Computed values

clean Cu(111), ordered monolayer of the carboxylic acid C3H6O2 (R-COOH → RCOO* + ½ H2, R = ethyl), Γ = 3.64 molecules nm⁻², 1/cell by r2SCAN+rVV10 on rev-vdW-DF2 geometries (remark: not checked against measurements) -> SAM formation energy per molecule vs the unfunctionalized surface and gas-phase precursor (negative if exothermic) -0.91 eV, work function Φ of the uncoated substrate 4.95 eV